compound, space group, case, functional, remark, result
Sc8TiP6, R-3, at 1.5 GPa, r²SCAN, -, volume per atom 19.8 Å³/atom
LuVO₃, "Pnma, No. 62", at 5 GPa, PBEsol, -, volume per atom 10.4 Å³/atom
Zr₂Pd₂InP, "I4̄2d, No. 122", +2.25% biaxial strain in the (100) plane, HSE06, -, calculated lowest direct band-gap energy E_dir 0.590 eV; median photon energy of the optical transitions 2.723 eV
ScFeBC, "P4/nmm, No. 129", -, PBEsol, -, volume per atom 10.6 Å³/atom
Zn4GeTeSe4, I4/m, -, PET-OMat-S (machine-learned potential), without LO-TO splitting, highest-frequency Γ mode without LO–TO splitting 170 1/cm
Ag₅Al₄, "I4/mmm, No. 139", -, PET-MAD-S 1.6 (machine-learned potential), -, volume per atom 16.5 Å³/atom
Fe₃B, "Pnma, No. 62", "+1.5% uniaxial strain along [001], other dimensions held", PBEsol, -, net spin moment 1.28 μB/atom
WV₂SnS₈, "P2/m, No. 10", -, BEEF-vdW, doubtful: it relaxed to a cell whose proportions differ from the given one's by over 8%, net spin moment 0.17 μB/atom